{"formula": "KNa2Li(SO4)2", "sg": "P3", "xc": "r2SCAN, of the electrons alone, at long wavelengths", "n": 1.508, "birefringence magnitude": 0.005}
{"formula": "B2Li3LuO6", "sg": "No. 147", "xc": "HSE06, of the electrons alone, at long wavelengths", "n": 1.662, "birefringence magnitude": 0.053}
{"formula": "sodium fluoride Na3F5", "sg": "No. 164", "xc": "r2SCAN, of the electrons alone", "n": 1.419, "birefringence magnitude": 0.297}
{"formula": "scandium oxide Sc8O11", "sg": "No. 2", "xc": "r2SCAN, of the electrons alone, at long wavelengths", "n": 2.377, "birefringence magnitude": 0.125}